formula; space group; case; functional; remark; result
La6SiP4; Cmcm; -; r²SCAN+rVV10; -; net moment 0.00 μB/atom
MnFe3Rh4; No. 123; -; r²SCAN+SOC; -; "magnetic anisotropy constant 0.16 MJ/m³; magnetic anisotropy energy 0.027 meV per magnetic atom; magnetic anisotropy field 0.20 T; magnetic hardness parameter 0.23; bound on the energy product 281 kJ/m³"
Hf6IrSn2; No. 189; -; r²SCAN; -; "field gradient Vzz (Ir) 46.6 ×10²¹ V/m²; field gradient's asymmetry (Ir) 0.00; quadrupole coupling size (Ir) 919 MHz; highest NQR line (Ir) 459 MHz"
rock-salt LaP; Fm-3m; on the r2SCAN+rVV10 structure; HLE17; -; theoretical least direct gap 0.88 eV
Ce2CdO2Se2; No. 137; -; r²SCAN; -; net moment 0.29 μB/atom
Co5PdPt6; Cmmm; -; r²SCAN+SOC; -; "orbital moments (spins along c, Pd) 0.022 μB; orbital moments (spins along a, Pd) 0.007 μB"
Ca5Ga6O14; Cmc21; interstitial Ga, in the growth that favours it most; r²SCAN with HSE06 band edges; further charges may be stable; formation energy with Fermi level in mid gap 0.65 eV
chalcopyrite CuBSe2; No. 122; point defect Cu_i; HSE; -; "transition level above valence band (+1/-1) 1.87 eV; transition level below conduction band (+1/-1) 0.53 eV; transition level above valence band (-1/-2) 2.34 eV; transition level below conduction band (-1/-2) 0.05 eV"
Y3Mg3PdGa2; No. 189; point defect V_Y^0, Y-rich growth conditions; r²SCAN; ends as Mg on Y's site beside a vacancy of Mg; change of net moment 0.0 μB
Pd2Ag3Au2; C2/m; -; r²SCAN; -; "quadrupole coupling size (Au) 49.0 MHz; highest NQR line (Au) 26.5 MHz"
InCrTe2; P-3m1; -; r²SCAN+SOC; -; "orbital moments (spins along c, Cr) 0.025 μB; orbital moments (spins along a, Cr) 0.015 μB; orbital moments (spins along a, Te) 0.015 μB"
Ba2AuAl3; No. 69; gold-197 Mössbauer spectra; r²SCAN; -; "quadrupole splitting (Au) 3.72 mm/s; field gradient Vzz (Au) 35.0 ×10²¹ V/m²; field gradient's asymmetry (Au) 0.05"
CuAgAu2; No. 123; -; r²SCAN; -; "field gradient Vzz (Au) 6.50 ×10²¹ V/m²; field gradient's asymmetry (Au) 0.34; quadrupole coupling size (Au) 86.0 MHz; highest NQR line (Au) 43.8 MHz"
NiSi(001) on an In2O3(100) substrate; -; -; r²SCAN+rVV10; this method failed a lab check: work of separation; work of separation 2.14 J/m²
Tl3Ce3NpSe8; No. 166; -; r²SCAN+rVV10 shifted to the HSE06 gap; -; "refractive index at long wavelengths 2.48; electronic permittivity 6.14; refractive index at 589 nm 2.47; birefringence at long wavelengths 0.129; birefringence at 589 nm 0.051; onset of direct absorption at 1 per μm 1.66 eV"
Sc3MgFe; No. 51; -; r²SCAN; -; mean spins by Hirshfeld partitioning (Fe) 1.92 μB
Cs3AgHg2Cl8; No. 164; -; r²SCAN+rVV10; -; "field gradient Vzz (Hg) -21.0 ×10²¹ V/m²; field gradient's asymmetry (Hg) 0.00; quadrupole coupling size (Hg) 197 MHz; highest NQR line (Hg) 98.4 MHz"
rhombohedral perovskite LaAlO3; -; nearest-neighbor V_O–F_O pair; HSE; -; "binding energy (positive if they attract) (Fermi level at the valence band's top) -0.31 eV; binding energy (positive if they attract) (Fermi level at mid-gap) -0.31 eV; binding energy (positive if they attract) (Fermi level at the conduction band's bottom) -0.07 eV; binding energy (positive if they attract) (between neutral defects) -0.07 eV"
AlHfO glass (atomic ratio Al:Hf:O = 25:12.5:62.5); -; point defect Cu_Al, mean of the individual site values; HSE; "this method missed its lab check; a learned potential made the glass"; "vertical level above valence band (charge 0 to -1) 2.63 eV; vertical level below conduction band (charge 0 to -1) 3.10 eV; vertical level above valence band (charge -1 to 0) 0.26 eV; vertical level below conduction band (charge -1 to 0) 5.51 eV; vertical level above valence band (charge -1 to -2) 5.32 eV; vertical level below conduction band (charge -1 to -2) 0.41 eV"
VFe2; No. 139; -; r²SCAN+SOC; -; "orbital moments (spins along c, Fe) 0.048 μB; orbital moments (spins along a, Fe) 0.050 μB"
CoAuSb2; No. 164; gold-197 Mössbauer spectra; r²SCAN; -; "quadrupole splitting (Au) -1.99 mm/s; field gradient Vzz (Au) -18.8 ×10²¹ V/m²; field gradient's asymmetry (Au) 0.00"
DyNbO4; No. 88; point defect Nb_i; r²SCAN with HSE06 band edges; 4f levels left out; "transition level above valence band (+5/+3) 2.99 eV; transition level below conduction band (+5/+3) 2.47 eV; transition level above valence band (+3/+2) 3.29 eV; transition level below conduction band (+3/+2) 2.17 eV; transition level above valence band (+2/+1) 3.45 eV; transition level below conduction band (+2/+1) 2.01 eV"
Na2ZnGe2S6; Cc; holes; HSE06+SOC; -; highest power factor over relaxation time (900 K) 11 ×10¹⁰ W/(m K² s)
Mg5Pt2Ag; No. 55; -; r²SCAN; -; "field gradient Vzz (Pt) 3.61 ×10²¹ V/m²; field gradient's asymmetry (Pt) 0.25; field gradient's asymmetry (Ag) 0.81"